Relaxed structures from a DFT study of these cases:
- SiH3Cl adsorbed on amorphous HfO2 with 6.7 OH per nm²
- the reaction SiH3Cl → SiH3* + Cl* on amorphous HfO2 with 6.7 OH per nm²
- the reaction O-H* + SiH3Cl → O-SiH3* + HCl on amorphous HfO2 with 6.7 OH per nm²

They can include metastable forms and reference structures, such as a clean host or a free molecule. Learned potentials proposed many of the starting structures, and made any amorphous part.

A slab (ClH17Hf28O63Si), relaxed in r2SCAN+rVV10 with the first 49 atoms held:
110
Lattice="11.0452 0 0 -0.3012 10.8186 0 0 0 30" pbc="T T F"
H 3.936 6.808 6
O 4.146 7.474 6.655
H 0.503 1.544 7.021
H 2.618 3.776 7.006
O 1.034 0.885 7.479
O 1.971 3.436 7.627
H 6.892 8.544 7.691
O 1.544 9.102 7.87
O 9.528 8.735 8.066
Hf 3.057 7.979 8.209
H 4.377 10.627 8.22
O 2.018 6.307 8.3
O 4.565 9.685 8.312
O 6.901 8.256 8.61
Hf -0.088 9.996 8.558
O 10.165 4.413 8.75
Hf 2.333 1.742 8.914
O 4.261 1.958 8.916
Hf 1.026 4.792 8.981
H 6.879 6.044 8.958
O 9.872 0.572 9.287
O 6.962 5.309 9.578
O 7.57 2.533 9.751
Hf 8.725 8.243 9.782
O 1.72 0.124 9.932
Hf 5.617 9.168 10.042
O 1.548 3.061 10.13
Hf 8.717 4.309 10.109
O 3.958 7.954 10.117
Hf 5.618 2.347 10.356
O 9.403 6.454 10.39
O 10.53 9.066 10.431
O 5.564 0.263 10.567
Hf 8.797 1.012 10.78
O 7.66 9.826 10.836
O 0.983 5.385 10.872
O 5.046 4.194 10.951
O 6.887 7.56 10.973
O 9.74 2.813 11.216
Hf 6.206 5.764 11.69
O 1.466 8.172 11.661
Hf 0.732 10.249 11.7
Hf -0.152 6.857 11.828
Hf 0.517 3.438 11.92
O 7.726 4.499 11.956
O 4.279 2.08 12.061
O 6.846 1.814 12.203
Hf 3.387 7.977 12.179
O 5.192 9.052 12.168
O 9.939 0.18 12.272
O 0.974 1.478 12.341
O 4.169 6.117 12.33
O 10.287 5.04 12.581
O 2.784 10.188 12.559
Hf 5.184 0.313 12.66
Hf 4.026 3.991 12.775
O 9.4 8.104 12.823
Hf 7.379 8.678 12.761
O 2.08 3.911 13.158
O 6.767 6.856 13.458
O 6.716 10.442 13.512
Hf 7.464 3.123 13.592
O 5.784 4.297 13.583
O 0.433 9.906 13.729
O 0.405 6.857 13.903
Hf 10.764 1.063 13.989
O -0.083 3.153 14.196
O 3.005 8.113 14.246
O 8.839 1.745 14.345
O 4.455 0.066 14.55
Hf 10.249 5.142 14.564
O 8.284 4.719 14.805
H 5.723 4.988 14.83
Hf 10.156 8.605 14.773
Hf 2.242 10.087 14.758
O 6.437 1.853 14.881
O 7.871 8.698 14.922
O 3.195 5.245 15.026
O 1.544 1.233 15.064
Hf 1.855 3.321 15.142
Hf 7.881 0.149 15.19
O 3.881 2.889 15.162
Hf 7.499 6.617 15.361
Hf 1.911 6.809 15.367
O 9.588 10.505 15.372
O 9.518 6.822 15.604
O 0.751 5.029 15.813
O 5.816 5.427 15.76
O 0.978 8.63 15.858
Hf 4.89 1.379 16.039
O 3.072 10.766 16.695
O 6.601 0.265 16.812
Hf 4.185 4.74 16.779
O 2.4 3.585 17.216
O 2.922 6.483 17.202
H 2.769 0.056 17.435
O 7.117 6.982 17.393
O 5.081 2.898 17.488
H 1.704 4.11 17.63
H 8.145 9.1 17.579
H 6.802 0.095 17.776
H 6.43 6.359 17.77
H 3.062 7.084 17.936
H 5.612 2.983 18.284
H 5.676 8.644 18.294
O 5.162 5.469 18.409
Si 7.139 8.467 18.463
H 4.868 5.978 19.166
Cl 7.072 10.54 19.612
H 7.603 7.774 19.68

A slab (ClH17Hf28O63Si), relaxed in r2SCAN+rVV10 with the first 49 atoms held:
110
Lattice="11.0452 0 0 -0.3012 10.8186 0 0 0 30" pbc="T T F"
H 3.936 6.808 6
O 4.146 7.474 6.655
H 0.503 1.544 7.021
H 2.618 3.776 7.006
O 1.034 0.885 7.479
O 1.971 3.436 7.627
H 6.892 8.544 7.691
O 1.544 9.102 7.87
O 9.528 8.735 8.066
Hf 3.057 7.979 8.209
H 4.377 10.627 8.22
O 2.018 6.307 8.3
O 4.565 9.685 8.312
O 6.901 8.256 8.61
Hf -0.088 9.996 8.558
O 10.165 4.413 8.75
Hf 2.333 1.742 8.914
O 4.261 1.958 8.916
Hf 1.026 4.792 8.981
H 6.879 6.044 8.958
O 9.872 0.572 9.287
O 6.962 5.309 9.578
O 7.57 2.533 9.751
Hf 8.725 8.243 9.782
O 1.72 0.124 9.932
Hf 5.617 9.168 10.042
O 1.548 3.061 10.13
Hf 8.717 4.309 10.109
O 3.958 7.954 10.117
Hf 5.618 2.347 10.356
O 9.403 6.454 10.39
O 10.53 9.066 10.431
O 5.564 0.263 10.567
Hf 8.797 1.012 10.78
O 7.66 9.826 10.836
O 0.983 5.385 10.872
O 5.046 4.194 10.951
O 6.887 7.56 10.973
O 9.74 2.813 11.216
Hf 6.206 5.764 11.69
O 1.466 8.172 11.661
Hf 0.732 10.249 11.7
Hf -0.152 6.857 11.828
Hf 0.517 3.438 11.92
O 7.726 4.499 11.956
O 4.279 2.08 12.061
O 6.846 1.814 12.203
Hf 3.387 7.977 12.179
O 5.192 9.052 12.168
O 9.965 0.186 12.262
O 1.001 1.497 12.361
O 4.179 6.142 12.358
O 10.285 5.047 12.605
O 2.784 10.191 12.574
Hf 5.144 0.31 12.655
Hf 7.383 8.704 12.748
Hf 4.034 3.944 12.8
O 9.406 8.112 12.824
O 2.057 4.104 13.158
O 6.793 6.875 13.435
O 6.7 10.468 13.496
Hf 7.424 3.165 13.594
O 5.786 4.379 13.608
O 0.434 9.91 13.735
O 0.41 6.855 13.932
Hf 10.755 1.067 13.998
O -0.047 3.152 14.196
O 8.827 1.777 14.317
O 3.004 8.096 14.253
O 4.459 0.104 14.563
O 3.829 2.752 14.58
Hf 10.285 5.147 14.594
O 8.296 4.74 14.829
Hf 10.154 8.62 14.769
Hf 2.252 10.099 14.764
O 7.867 8.716 14.906
O 6.462 1.931 14.994
H 5.547 5.232 15.028
O 1.526 1.207 15.084
Hf 1.905 3.32 15.077
Hf 7.816 0.212 15.165
Hf 7.504 6.64 15.303
O 3.24 5.167 15.365
Hf 1.937 6.821 15.403
O 9.546 10.524 15.374
O 9.524 6.841 15.633
O 0.799 4.986 15.845
O 5.752 5.69 15.894
O 0.972 8.627 15.869
Hf 4.701 1.597 15.96
O 6.425 0.183 16.741
O 3.084 10.804 16.703
O 2.992 2.956 16.926
H 6.372 3.422 17.086
O 5.431 3.247 17.186
Hf 4.161 4.978 17.159
O 2.984 6.829 17.217
H 5.887 10.205 17.226
H 2.724 0.13 17.386
O 7.212 7.236 17.357
H 2.614 2.869 17.814
H 6.431 6.704 17.898
H 7.935 7.481 17.939
H 2.829 7.323 18.026
O 5.43 6.026 18.486
Cl 2.923 4.539 19.314
Si 5.306 6.486 20.062
H 4.083 7.293 20.305
H 6.479 7.381 20.294
H 5.388 5.362 21.016

A slab (ClH17Hf28O63Si), relaxed in r2SCAN+rVV10 with the first 49 atoms held:
110
Lattice="11.0452 0 0 -0.3012 10.8186 0 0 0 30" pbc="T T F"
H 3.936 6.808 6
O 4.146 7.474 6.655
H 0.503 1.544 7.021
H 2.618 3.776 7.006
O 1.034 0.885 7.479
O 1.971 3.436 7.627
H 6.892 8.544 7.691
O 1.544 9.102 7.87
O 9.528 8.735 8.066
Hf 3.057 7.979 8.209
H 4.377 10.627 8.22
O 2.018 6.307 8.3
O 4.565 9.685 8.312
O 6.901 8.256 8.61
Hf -0.088 9.996 8.558
O 10.165 4.413 8.75
Hf 2.333 1.742 8.914
O 4.261 1.958 8.916
Hf 1.026 4.792 8.981
H 6.879 6.044 8.958
O 9.872 0.572 9.287
O 6.962 5.309 9.578
O 7.57 2.533 9.751
Hf 8.725 8.243 9.782
O 1.72 0.124 9.932
Hf 5.617 9.168 10.042
O 1.548 3.061 10.13
Hf 8.717 4.309 10.109
O 3.958 7.954 10.117
Hf 5.618 2.347 10.356
O 9.403 6.454 10.39
O 10.53 9.066 10.431
O 5.564 0.263 10.567
Hf 8.797 1.012 10.78
O 7.66 9.826 10.836
O 0.983 5.385 10.872
O 5.046 4.194 10.951
O 6.887 7.56 10.973
O 9.74 2.813 11.216
Hf 6.206 5.764 11.69
O 1.466 8.172 11.661
Hf 0.732 10.249 11.7
Hf -0.152 6.857 11.828
Hf 0.517 3.438 11.92
O 7.726 4.499 11.956
O 4.279 2.08 12.061
O 6.846 1.814 12.203
Hf 3.387 7.977 12.179
O 5.192 9.052 12.168
O 9.972 0.156 12.248
O 0.987 1.48 12.34
O 4.173 6.113 12.328
O 2.798 10.173 12.548
Hf 5.161 0.302 12.636
O 10.299 5.037 12.597
Hf 4.023 4.005 12.762
O 9.404 8.089 12.788
Hf 7.38 8.703 12.751
O 2.088 3.868 13.165
O 6.733 6.888 13.47
O 6.684 10.459 13.512
Hf 7.48 3.125 13.61
O 5.767 4.239 13.61
O 0.453 9.901 13.727
O 0.39 6.87 13.919
Hf 10.791 1.063 13.979
O 8.857 1.71 14.209
O -0.075 3.152 14.233
O 3.016 8.109 14.244
O 4.414 0.179 14.523
Hf 10.224 5.146 14.583
Hf 10.157 8.584 14.743
O 8.28 4.694 14.806
O 7.951 8.766 14.84
Hf 2.249 10.085 14.755
H 5.794 4.866 14.926
O 3.2 5.196 15.019
O 1.566 1.223 15.076
O 6.571 1.87 15.108
Hf 7.923 0.148 15.165
Hf 1.861 3.326 15.17
O 3.896 2.857 15.328
Hf 7.418 6.693 15.378
Hf 1.93 6.8 15.379
O 9.645 10.515 15.388
O 9.459 6.833 15.621
O 0.746 5.049 15.823
O 5.878 5.309 15.844
O 0.987 8.618 15.867
Hf 4.935 1.316 16.094
O 6.198 10.649 16.676
O 3.12 10.663 16.706
Hf 4.189 4.664 16.805
H 6.101 9.71 16.931
O 6.634 7.647 16.955
O 2.962 6.455 17.17
O 2.344 3.588 17.258
Cl 9.051 1.829 17.511
H 6.05 7.138 17.538
H 2.532 10.693 17.465
H 0.542 0.387 17.563
O 5.062 2.8 17.618
H 1.676 4.167 17.642
H 3.179 6.914 17.985
H 9.287 9.843 18.087
Si 10.286 0.314 18.25
H 5.595 2.825 18.414
O 4.913 5.535 18.488
H 5.625 5.191 19.029
H 10.441 0.628 19.689

A slab (ClH17Hf28O63Si), relaxed in r2SCAN+rVV10 with the first 49 atoms held:
110
Lattice="11.0452 0 0 -0.3012 10.8186 0 0 0 30" pbc="T T F"
H 3.936 6.808 6
O 4.146 7.474 6.655
H 0.503 1.544 7.021
H 2.618 3.776 7.006
O 1.034 0.885 7.479
O 1.971 3.436 7.627
H 6.892 8.544 7.691
O 1.544 9.102 7.87
O 9.528 8.735 8.066
Hf 3.057 7.979 8.209
H 4.377 10.627 8.22
O 2.018 6.307 8.3
O 4.565 9.685 8.312
O 6.901 8.256 8.61
Hf -0.088 9.996 8.558
O 10.165 4.413 8.75
Hf 2.333 1.742 8.914
O 4.261 1.958 8.916
Hf 1.026 4.792 8.981
H 6.879 6.044 8.958
O 9.872 0.572 9.287
O 6.962 5.309 9.578
O 7.57 2.533 9.751
Hf 8.725 8.243 9.782
O 1.72 0.124 9.932
Hf 5.617 9.168 10.042
O 1.548 3.061 10.13
Hf 8.717 4.309 10.109
O 3.958 7.954 10.117
Hf 5.618 2.347 10.356
O 9.403 6.454 10.39
O 10.53 9.066 10.431
O 5.564 0.263 10.567
Hf 8.797 1.012 10.78
O 7.66 9.826 10.836
O 0.983 5.385 10.872
O 5.046 4.194 10.951
O 6.887 7.56 10.973
O 9.74 2.813 11.216
Hf 6.206 5.764 11.69
O 1.466 8.172 11.661
Hf 0.732 10.249 11.7
Hf -0.152 6.857 11.828
Hf 0.517 3.438 11.92
O 7.726 4.499 11.956
O 4.279 2.08 12.061
O 6.846 1.814 12.203
Hf 3.387 7.977 12.179
O 5.192 9.052 12.168
O 9.966 0.184 12.261
O 1.002 1.497 12.361
O 4.177 6.14 12.357
O 10.285 5.047 12.606
O 2.783 10.19 12.575
Hf 5.148 0.31 12.653
Hf 7.381 8.699 12.75
Hf 4.034 3.944 12.799
O 9.408 8.111 12.819
O 2.057 4.1 13.156
O 6.785 6.879 13.443
O 6.7 10.467 13.494
Hf 7.429 3.167 13.596
O 5.786 4.375 13.607
O 0.435 9.91 13.735
O 0.413 6.855 13.93
Hf 10.756 1.066 13.997
O -0.049 3.151 14.194
O 8.828 1.773 14.312
O 3.008 8.097 14.255
O 4.46 0.101 14.56
O 3.83 2.751 14.585
Hf 10.279 5.145 14.595
O 8.296 4.735 14.838
Hf 10.151 8.622 14.763
Hf 2.253 10.099 14.761
O 7.88 8.726 14.896
O 6.467 1.929 14.997
H 5.571 5.195 15.013
O 1.527 1.209 15.085
Hf 1.9 3.317 15.072
Hf 7.82 0.206 15.162
O 3.236 5.164 15.347
Hf 7.503 6.652 15.327
Hf 1.93 6.825 15.398
O 9.553 10.527 15.378
O 9.527 6.843 15.626
O 0.799 4.985 15.843
O 5.755 5.654 15.887
O 0.975 8.625 15.87
Hf 4.707 1.59 15.956
O 6.417 0.161 16.728
O 3.082 10.808 16.703
O 2.986 2.976 16.929
H 6.372 3.412 17.077
Hf 4.161 4.964 17.121
O 5.433 3.234 17.191
O 2.997 6.814 17.211
H 5.861 10.163 17.172
O 7.169 7.268 17.313
H 2.716 0.144 17.379
H 2.613 2.888 17.819
H 6.304 6.635 17.947
H 7.879 7.61 17.861
H 2.833 7.291 18.028
O 5.474 6.03 18.475
Cl 3.001 4.554 19.33
Si 5.43 6.371 20.099
H 6.621 7.24 20.319
H 4.225 7.153 20.46
H 5.564 5.166 20.939

A slab (ClH17Hf28O63Si), relaxed in r2SCAN+rVV10 with the first 49 atoms held:
110
Lattice="11.0452 0 0 -0.3012 10.8186 0 0 0 30" pbc="T T F"
H 3.936 6.808 6
O 4.146 7.474 6.655
H 0.503 1.544 7.021
H 2.618 3.776 7.006
O 1.034 0.885 7.479
O 1.971 3.436 7.627
H 6.892 8.544 7.691
O 1.544 9.102 7.87
O 9.528 8.735 8.066
Hf 3.057 7.979 8.209
H 4.377 10.627 8.22
O 2.018 6.307 8.3
O 4.565 9.685 8.312
O 6.901 8.256 8.61
Hf -0.088 9.996 8.558
O 10.165 4.413 8.75
Hf 2.333 1.742 8.914
O 4.261 1.958 8.916
Hf 1.026 4.792 8.981
H 6.879 6.044 8.958
O 9.872 0.572 9.287
O 6.962 5.309 9.578
O 7.57 2.533 9.751
Hf 8.725 8.243 9.782
O 1.72 0.124 9.932
Hf 5.617 9.168 10.042
O 1.548 3.061 10.13
Hf 8.717 4.309 10.109
O 3.958 7.954 10.117
Hf 5.618 2.347 10.356
O 9.403 6.454 10.39
O 10.53 9.066 10.431
O 5.564 0.263 10.567
Hf 8.797 1.012 10.78
O 7.66 9.826 10.836
O 0.983 5.385 10.872
O 5.046 4.194 10.951
O 6.887 7.56 10.973
O 9.74 2.813 11.216
Hf 6.206 5.764 11.69
O 1.466 8.172 11.661
Hf 0.732 10.249 11.7
Hf -0.152 6.857 11.828
Hf 0.517 3.438 11.92
O 7.726 4.499 11.956
O 4.279 2.08 12.061
O 6.846 1.814 12.203
Hf 3.387 7.977 12.179
O 5.192 9.052 12.168
O 9.947 0.162 12.264
O 0.977 1.471 12.33
O 4.176 6.112 12.332
O 2.794 10.167 12.542
Hf 5.164 0.302 12.637
O 10.291 5.042 12.585
Hf 4.026 4.005 12.759
O 9.401 8.09 12.792
Hf 7.382 8.705 12.753
O 2.093 3.863 13.159
O 6.731 6.887 13.471
O 6.689 10.462 13.518
Hf 7.475 3.114 13.623
O 5.765 4.225 13.62
O 0.442 9.897 13.723
O 0.387 6.868 13.917
Hf 10.777 1.06 13.976
O -0.076 3.157 14.186
O 3.015 8.104 14.243
O 8.854 1.719 14.282
O 4.392 0.189 14.511
Hf 10.217 5.151 14.569
Hf 2.239 10.08 14.746
O 8.275 4.692 14.802
Hf 10.153 8.588 14.753
O 7.945 8.762 14.846
H 5.792 4.85 14.936
O 3.195 5.187 15.02
O 1.564 1.221 15.058
O 6.559 1.856 15.123
Hf 7.913 0.124 15.191
Hf 1.853 3.321 15.157
O 3.881 2.85 15.343
Hf 7.409 6.688 15.376
Hf 1.927 6.796 15.374
O 9.644 10.516 15.396
O 9.45 6.829 15.617
O 0.737 5.043 15.809
O 5.875 5.294 15.854
O 0.985 8.611 15.862
Hf 4.919 1.298 16.098
O 6.128 10.592 16.638
H 10.772 2.58 16.676
O 3.099 10.643 16.696
Hf 4.18 4.646 16.805
O 6.599 7.65 16.938
H 6.043 9.651 16.892
O 2.945 6.435 17.172
O 2.314 3.584 17.266
H 6.022 7.137 17.524
H 2.524 10.622 17.465
O 5.035 2.778 17.628
H 1.667 4.21 17.614
H 0.502 0.559 17.856
Si 10.708 1.767 17.903
Cl 8.713 1.192 18.037
H 3.156 6.891 17.99
H 5.556 2.807 18.432
O 4.897 5.514 18.491
H 5.613 5.179 19.033
H -0.063 2.597 19.094

A slab (ClH17Hf28O63Si), relaxed in r2SCAN+rVV10 with the first 49 atoms held:
110
Lattice="11.0452 0 0 -0.3012 10.8186 0 0 0 30" pbc="T T F"
H 3.936 6.808 6
O 4.146 7.474 6.655
H 0.503 1.544 7.021
H 2.618 3.776 7.006
O 1.034 0.885 7.479
O 1.971 3.436 7.627
H 6.892 8.544 7.691
O 1.544 9.102 7.87
O 9.528 8.735 8.066
Hf 3.057 7.979 8.209
H 4.377 10.627 8.22
O 2.018 6.307 8.3
O 4.565 9.685 8.312
O 6.901 8.256 8.61
Hf -0.088 9.996 8.558
O 10.165 4.413 8.75
Hf 2.333 1.742 8.914
O 4.261 1.958 8.916
Hf 1.026 4.792 8.981
H 6.879 6.044 8.958
O 9.872 0.572 9.287
O 6.962 5.309 9.578
O 7.57 2.533 9.751
Hf 8.725 8.243 9.782
O 1.72 0.124 9.932
Hf 5.617 9.168 10.042
O 1.548 3.061 10.13
Hf 8.717 4.309 10.109
O 3.958 7.954 10.117
Hf 5.618 2.347 10.356
O 9.403 6.454 10.39
O 10.53 9.066 10.431
O 5.564 0.263 10.567
Hf 8.797 1.012 10.78
O 7.66 9.826 10.836
O 0.983 5.385 10.872
O 5.046 4.194 10.951
O 6.887 7.56 10.973
O 9.74 2.813 11.216
Hf 6.206 5.764 11.69
O 1.466 8.172 11.661
Hf 0.732 10.249 11.7
Hf -0.152 6.857 11.828
Hf 0.517 3.438 11.92
O 7.726 4.499 11.956
O 4.279 2.08 12.061
O 6.846 1.814 12.203
Hf 3.387 7.977 12.179
O 5.192 9.052 12.168
O 9.949 0.168 12.268
O 0.976 1.478 12.337
O 4.177 6.114 12.329
O 2.795 10.178 12.544
Hf 5.151 0.3 12.637
O 10.292 5.038 12.596
Hf 7.386 8.695 12.743
Hf 4.025 4.006 12.767
O 9.408 8.096 12.787
O 2.088 3.87 13.156
O 6.754 6.876 13.473
O 6.692 10.458 13.481
Hf 7.477 3.12 13.601
O 5.777 4.248 13.6
O 0.448 9.907 13.726
O 0.393 6.874 13.913
Hf 10.787 1.066 13.993
O -0.071 3.158 14.229
O 3.024 8.111 14.239
O 8.856 1.733 14.278
O 4.426 0.138 14.532
Hf 10.231 5.158 14.581
Hf 10.16 8.598 14.749
O 7.94 8.769 14.834
Hf 2.244 10.082 14.761
O 8.293 4.665 14.863
H 5.769 4.898 14.891
O 3.203 5.193 15.006
Hf 7.908 0.126 15.138
O 1.57 1.225 15.068
O 6.536 1.852 15.056
Hf 1.864 3.329 15.16
O 3.898 2.854 15.302
Hf 7.404 6.717 15.4
Hf 1.941 6.8 15.37
O 9.628 10.521 15.391
O 9.454 6.844 15.605
O 0.757 5.059 15.806
O 5.852 5.332 15.815
O 0.994 8.619 15.854
Hf 4.92 1.316 16.088
O 3.107 10.677 16.709
O 6.244 10.709 16.705
H 7.569 3.066 16.825
Hf 4.189 4.666 16.807
O 6.55 7.73 16.901
H 6.15 9.776 16.987
O 2.348 3.587 17.243
O 2.967 6.457 17.163
H 9.802 3.985 17.313
Si 8.342 4.077 17.542
H 7.902 5.487 17.451
H 5.997 7.22 17.513
H 2.51 10.729 17.46
O 5.055 2.8 17.606
H 1.678 4.146 17.651
H 3.165 6.916 17.982
H 5.561 2.821 18.423
O 4.938 5.521 18.473
H 5.607 5.166 19.063
Cl 7.998 3.646 19.561

A slab (H14Hf28O63), relaxed in r2SCAN+rVV10 with the first 49 atoms held:
105
Lattice="11.0452 0 0 -0.3012 10.8186 0 0 0 30" pbc="T T F"
H 3.936 6.808 6
O 4.146 7.474 6.655
H 0.503 1.544 7.021
H 2.618 3.776 7.006
O 1.034 0.885 7.479
O 1.971 3.436 7.627
H 6.892 8.544 7.691
O 1.544 9.102 7.87
O 9.528 8.735 8.066
Hf 3.057 7.979 8.209
H 4.377 10.627 8.22
O 2.018 6.307 8.3
O 4.565 9.685 8.312
O 6.901 8.256 8.61
Hf -0.088 9.996 8.558
O 10.165 4.413 8.75
Hf 2.333 1.742 8.914
O 4.261 1.958 8.916
Hf 1.026 4.792 8.981
H 6.879 6.044 8.958
O 9.872 0.572 9.287
O 6.962 5.309 9.578
O 7.57 2.533 9.751
Hf 8.725 8.243 9.782
O 1.72 0.124 9.932
Hf 5.617 9.168 10.042
O 1.548 3.061 10.13
Hf 8.717 4.309 10.109
O 3.958 7.954 10.117
Hf 5.618 2.347 10.356
O 9.403 6.454 10.39
O 10.53 9.066 10.431
O 5.564 0.263 10.567
Hf 8.797 1.012 10.78
O 7.66 9.826 10.836
O 0.983 5.385 10.872
O 5.046 4.194 10.951
O 6.887 7.56 10.973
O 9.74 2.813 11.216
Hf 6.206 5.764 11.69
O 1.466 8.172 11.661
Hf 0.732 10.249 11.7
Hf -0.152 6.857 11.828
Hf 0.517 3.438 11.92
O 7.726 4.499 11.956
O 4.279 2.08 12.061
O 6.846 1.814 12.203
Hf 3.387 7.977 12.179
O 5.192 9.052 12.168
O 9.97 0.179 12.26
O 1 1.493 12.355
O 4.181 6.129 12.352
Hf 5.161 0.302 12.634
O 10.287 5.045 12.603
O 2.785 10.191 12.563
Hf 7.383 8.687 12.75
Hf 4.043 3.952 12.822
O 9.412 8.107 12.804
O 2.07 4.019 13.138
O 6.764 6.889 13.47
O 6.709 10.465 13.477
Hf 7.481 3.159 13.587
O 5.81 4.331 13.619
O 0.446 9.918 13.731
O 0.402 6.867 13.921
Hf 10.78 1.069 13.993
O -0.054 3.159 14.2
O 3.003 8.112 14.246
O 8.853 1.752 14.285
O 4.482 0.059 14.541
Hf 10.256 5.152 14.592
O 3.861 2.776 14.765
O 8.308 4.708 14.845
Hf 10.157 8.622 14.751
Hf 2.253 10.089 14.755
H 5.747 4.985 14.949
O 7.924 8.762 14.867
O 6.523 1.899 15.017
Hf 7.874 0.164 15.139
O 1.543 1.231 15.089
Hf 1.879 3.339 15.085
O 3.205 5.216 15.136
Hf 7.491 6.692 15.394
Hf 1.917 6.823 15.378
O 9.598 10.533 15.393
O 9.516 6.851 15.623
O 0.776 5.008 15.844
Hf 4.811 1.479 15.944
O 5.851 5.446 15.865
O 0.984 8.646 15.861
O 6.479 0.053 16.707
O 3.091 10.811 16.697
Hf 4.205 4.897 16.918
O 2.727 3.314 17.09
H 5.945 10.011 17.079
O 3.003 6.68 17.162
O 6.976 7.407 17.187
O 5.33 3.07 17.311
H 6.28 3.23 17.268
H 2.735 0.147 17.381
H 7.575 7.962 17.691
H 2.184 3.366 17.882
H 3.039 7.091 18.03
O 4.365 5.37 18.846
H 4.941 4.864 19.422

A slab (H16Hf28O63Si), relaxed in r2SCAN+rVV10 with the first 49 atoms held:
108
Lattice="11.0452 0 0 -0.3012 10.8186 0 0 0 30" pbc="T T F"
H 3.936 6.808 6
O 4.146 7.474 6.655
H 0.503 1.544 7.021
H 2.618 3.776 7.006
O 1.034 0.885 7.479
O 1.971 3.436 7.627
H 6.892 8.544 7.691
O 1.544 9.102 7.87
O 9.528 8.735 8.066
Hf 3.057 7.979 8.209
H 4.377 10.627 8.22
O 2.018 6.307 8.3
O 4.565 9.685 8.312
O 6.901 8.256 8.61
Hf -0.088 9.996 8.558
O 10.165 4.413 8.75
Hf 2.333 1.742 8.914
O 4.261 1.958 8.916
Hf 1.026 4.792 8.981
H 6.879 6.044 8.958
O 9.872 0.572 9.287
O 6.962 5.309 9.578
O 7.57 2.533 9.751
Hf 8.725 8.243 9.782
O 1.72 0.124 9.932
Hf 5.617 9.168 10.042
O 1.548 3.061 10.13
Hf 8.717 4.309 10.109
O 3.958 7.954 10.117
Hf 5.618 2.347 10.356
O 9.403 6.454 10.39
O 10.53 9.066 10.431
O 5.564 0.263 10.567
Hf 8.797 1.012 10.78
O 7.66 9.826 10.836
O 0.983 5.385 10.872
O 5.046 4.194 10.951
O 6.887 7.56 10.973
O 9.74 2.813 11.216
Hf 6.206 5.764 11.69
O 1.466 8.172 11.661
Hf 0.732 10.249 11.7
Hf -0.152 6.857 11.828
Hf 0.517 3.438 11.92
O 7.726 4.499 11.956
O 4.279 2.08 12.061
O 6.846 1.814 12.203
Hf 3.387 7.977 12.179
O 5.192 9.052 12.168
O 9.961 0.166 12.262
O 0.984 1.481 12.341
O 4.172 6.114 12.331
O 2.794 10.181 12.548
Hf 5.153 0.299 12.634
O 10.295 5.037 12.594
Hf 7.382 8.69 12.748
Hf 4.029 3.996 12.777
O 9.408 8.094 12.792
O 2.085 3.896 13.156
O 6.741 6.883 13.469
O 6.694 10.458 13.484
Hf 7.477 3.132 13.606
O 5.78 4.265 13.608
O 0.45 9.907 13.728
O 0.394 6.869 13.913
Hf 10.791 1.065 13.99
O -0.068 3.155 14.227
O 3.02 8.113 14.241
O 8.861 1.731 14.259
O 4.441 0.131 14.531
Hf 10.235 5.149 14.58
Hf 10.16 8.601 14.747
O 8.287 4.703 14.817
O 7.937 8.76 14.841
Hf 2.249 10.087 14.762
H 5.744 4.942 14.908
O 3.198 5.208 15.031
Hf 7.909 0.137 15.133
O 1.572 1.225 15.07
O 6.561 1.868 15.075
O 3.899 2.858 15.22
Hf 1.868 3.331 15.154
Hf 7.451 6.669 15.387
Hf 1.931 6.802 15.367
O 9.623 10.521 15.392
O 9.48 6.839 15.618
O 0.75 5.048 15.823
O 5.839 5.382 15.827
O 0.992 8.625 15.857
Hf 4.915 1.353 16.063
O 3.124 10.69 16.707
O 6.238 10.733 16.712
Hf 4.191 4.701 16.827
H 6.059 9.833 17.023
O 6.863 7.487 17.121
O 2.374 3.58 17.231
O 2.973 6.499 17.168
H 2.543 10.736 17.471
O 5.054 2.819 17.558
H 1.692 4.129 17.634
H 7.49 7.9 17.72
H 3.129 7.059 17.934
H 5.47 2.96 18.411
O 4.906 5.282 18.601
H 4.602 7.745 19.284
Si 5.243 6.446 19.669
H 6.696 6.685 19.849
H 4.685 6.08 21
